Task: estimate the r²SCAN ΔSCF on r²SCAN+rVV10 geometries result for a Co atom (bonded to 5 C, and to Mo of the surface) of intact adsorbed dicobalt hexacarbonyl tert-butylacetylene on bare Mo(110) surface (at a coverage of 0.65/nm²) (remark: its lab check passed, but had no case like this; partly dissociated, with a bond stretched by over 18%; its calibration, in a metal, may not carry over; less sure for a transition metal in a compound).
Answer: Co 2p3/2 core-level binding energy (CLBE, Fermi-level reference, aligned to one measured peak) 779.27 eV

Task: estimate the PBEsol ΔSCF on r²SCAN+rVV10 geometries result for a surface Co atom (bonded to 9 Co, and to Al and Cl of the adsorbate; 0.1 Å above the adsorbate-free surface's top heavy atom) beside the adsorbed product of the step AlCl3 → AlCl2* + Cl* on bare Co(0001) surface (at a coverage of 1.19/nm²) (remark: its lab check passed, but had no case like this; its calibration, in a metal, may not carry over; the product may have lower forms; about the mean of a spin-split line).
Answer: Co 2p3/2 core-level binding energy (CLBE, Fermi-level reference, aligned to one measured peak) 778.12 eV